DFT-PBEsol gives a (100)-oriented surface of vanadium niobium oxide VNbO4 (#44) (6.0 Å thick layer) (remark: doubtful: it includes the strain energy of another functional's geometry) an E_surf of 0.51 J m-2.

PBE+D2 predicts that a two-dimensional (2D) nanosheet of ordered In0.5Ga0.5S (#160) (layer count 2) (remark: doubtful) has an electron affinity χ of 4.28 eV.